{"compound": "γ′-WCo3", "system": "neutral C interstitial, 32-atom host supercell, chemical potentials taken from the elemental phases", "method": "PBE", "formation energy [eV]": 0.73}
{"compound": "cubic TiW", "space_group": "Pm-3m", "system": "neutral Ti vacancy defect, 32-atom cell, W-rich growth conditions", "method": "PBE", "formation energy [eV]": 2.13}
{"compound": "trigonal ZrTiS2Se2", "space_group": "P-3m1", "system": "neutral Zr vacancy defect, 24-atom host supercell, chemical potentials taken from the elemental phases", "method": "MACE-MPA-0 (machine-learned potential)", "remark": "doubtful: it includes the strain energy of another functional's geometry", "formation energy [eV]": 7.99}
{"compound": "TiSn3S8", "space_group": "R-3m", "system": "neutral Ti interstitial, 24-atom cell, from the pure elements", "method": "PBEsol", "formation energy [eV]": -2.50}
{"compound": "monoclinic BaSrPd4As4", "space_group": "C2/m", "system": "neutral As vacancy defect (site 2 of 2), 30-atom host supercell, chemical potentials taken from the elemental phases", "method": "PBE", "formation energy [eV]": 1.44}
{"compound": "MoVS4", "space_group": "P-3m1", "system": "neutral S vacancy (site 4 of 4), 48-atom cell, from the pure elements", "method": "PBE+D3(BJ)", "formation energy [eV]": 3.33}
{"compound": "GeSSe", "space_group": "C2", "system": "neutral Ge-on-S antisite, 36-atom cell, from the pure elements", "method": "WC", "remark": "doubtful: it includes the strain energy of another functional's geometry", "formation energy [eV]": 1.13}
{"compound": "trigonal GaAl5PAs5", "space_group": "P3m1", "system": "neutral Al vacancy defect (site 5 of 5), 36-atom host supercell, chemical potentials taken from the elemental phases", "method": "SevenNet-l3i5 (machine-learned potential)", "formation energy [eV]": 0.83}